DFT results

H_O in orthorhombic Hf0.5Zr0.5O2 between TiN(111) electrodes with 5.6 extra O per nm², 1.2 Å from the outermost electrode layer at interface 2, site with 3 Ti + 1 Zr nearest neighbours, areal density 6.3×10¹³ cm⁻²; GGA-PBEsol (remark: one site in one model); number of Bader electrons that the electrode gains from the defect: 0.36; Bader charge of the H atom: -0.71 e
amorphous Ta2O5 with 4.7 OH per nm², bis(ethylcyclopentadienyl)ruthenium adsorbed on a full inhibitor layer of (dimethylamino)trimethylsilane (bound by SiMe3(NMe2) + H* → SiC3H9* + C2H7N; 3.9 per nm²), 1.27 nm² cell, gas at 10 Pa; transition-state theory on optB88-vdW//r2SCAN+rVV10 (remark: not checked against measurements; crowded by its periodic images; one patch of a glass that a learned potential made; the slab has a lower form; with estimated vibrations); log10 of the equilibrium fractional coverage by the intact molecule, ignoring reactions (250 °C): -4.6